DFT results

Cs2 Mg1 Sn1 Te4 (I-42m, No. 121) by DFT (PBEsol) => elastic constant C13 7.67 GPa, elastic constant C33 44.90 GPa, elastic constant C44 8.20 GPa, Poisson's ratio (Hill average) 0.274, longitudinal speed of sound in a polycrystal 2.385 km/s, transverse speed of sound in a polycrystal 1.331 km/s
C1 Ta1 Ti1 Zn1 (R3m, No. 160) by DFT (PBEsol) => elastic constant C13 102.1 GPa, elastic constant C33 240.9 GPa, elastic constant C44 74.15 GPa, Poisson's ratio (Hill average) 0.268, longitudinal speed of sound in a polycrystal 5.476 km/s, transverse speed of sound in a polycrystal 3.083 km/s
Al4 Ga3 N7 (R-3m, No. 166) by DFT (PBEsol) => elastic constant C13 75.09 GPa, elastic constant C33 601.9 GPa, elastic constant C44 155.0 GPa, Poisson's ratio (Hill average) 0.203
Co1 Cr1 Pt2 (P4/mmm, No. 123) by DFT (PBEsol) (remark: doubtful) => elastic constant C13 170.4 GPa, elastic constant C33 384.6 GPa, elastic constant C44 171.9 GPa, largest spin moment on one atom 2.579 μB, Poisson's ratio (Hill average) 0.250, longitudinal speed of sound in a polycrystal 5.248 km/s
Ti2Cr2AlC3 (P63/mmc) by DFT (PBEsol) => elastic constant C13 102.0 GPa, elastic constant C33 326.8 GPa, elastic constant C44 141.2 GPa, largest spin moment on one atom 0.791 μB, Poisson's ratio (Hill average) 0.190
Al3 Mn1 Ni2 (P4/mmm, No. 123) by DFT (PBEsol) => elastic constant C13 140.8 GPa, elastic constant C33 183.1 GPa, elastic constant C44 134.5 GPa, largest spin moment on one atom 2.090 μB, Poisson's ratio (Hill average) 0.282, longitudinal speed of sound in a polycrystal 6.830 km/s
aluminum monoxycarbide (I-42d, No. 122) by GAM => elastic constant C13 101.9 GPa, elastic constant C33 256.6 GPa, elastic constant C44 127.0 GPa, Poisson's ratio (Hill average) 0.250
YInSe3 (R3m) by rVV10 => elastic constant C13 20.22 GPa, elastic constant C33 52.69 GPa, elastic constant C44 12.93 GPa, Poisson's ratio (Hill average) 0.295
Al4 As1 In2 P5 (P3m1, No. 156) by DFT (PBEsol) => elastic constant C13 41.13 GPa, elastic constant C33 156.2 GPa, elastic constant C44 31.28 GPa, Poisson's ratio (Hill average) 0.287, Vickers hardness (empirical estimate) 5.791 GPa
Co3 Rh1 Ru2 (P3m1, No. 156) by DFT (PBEsol) => elastic constant C13 151.8 GPa, elastic constant C33 492.9 GPa, elastic constant C44 115.8 GPa, largest spin moment on one atom 1.702 μB, Poisson's ratio (Hill average) 0.278, longitudinal speed of sound in a polycrystal 6.458 km/s
InGa2AlO6 (R-3) by DFT (PBEsol) => elastic constant C13 79.92 GPa, elastic constant C33 264.6 GPa, elastic constant C44 66.20 GPa, Poisson's ratio (Hill average) 0.278, longitudinal speed of sound in a polycrystal 7.106 km/s, transverse speed of sound in a polycrystal 3.941 km/s
Fe1 Ir1 Pt6 (I4/mmm, No. 139) by DFT (PBEsol) => elastic constant C13 220.8 GPa, elastic constant C33 391.9 GPa, elastic constant C44 119.6 GPa, largest spin moment on one atom 3.192 μB, Poisson's ratio (Hill average) 0.330, longitudinal speed of sound in a polycrystal 4.595 km/s
Fe1 Ir4 Ru4 (I4/mmm, No. 139) by DFT (PBEsol) => elastic constant C13 224.7 GPa, elastic constant C33 540.5 GPa, elastic constant C44 269.7 GPa, largest spin moment on one atom 1.965 μB, Poisson's ratio (Hill average) 0.233, longitudinal speed of sound in a polycrystal 6.093 km/s
Co1 Ni3 (P63/mmc, No. 194) by DFT (PBEsol) => elastic constant C13 138.9 GPa, elastic constant C33 418.1 GPa, elastic constant C44 66.65 GPa, largest spin moment on one atom 1.757 μB, Poisson's ratio (Hill average) 0.326, longitudinal speed of sound in a polycrystal 6.167 km/s [experiment: Co1 Ni3 (Fm-3m): ordered moment = 1.9 μB (for Co, neutron diffraction)]
Bi1 Nb1 Zr2 (P4/mmm, No. 123) by DFT (PBEsol) => elastic constant C13 79.22 GPa, elastic constant C33 184.8 GPa, elastic constant C44 55.79 GPa, Poisson's ratio (Hill average) 0.297, longitudinal speed of sound in a polycrystal 4.548 km/s, transverse speed of sound in a polycrystal 2.445 km/s
As1 La1 N1 Zn1 (R3m, No. 160) by DFT (PBEsol) => elastic constant C13 58.74 GPa, elastic constant C33 87.92 GPa, elastic constant C44 37.57 GPa, Poisson's ratio (Hill average) 0.370, longitudinal speed of sound in a polycrystal 4.248 km/s, transverse speed of sound in a polycrystal 1.932 km/s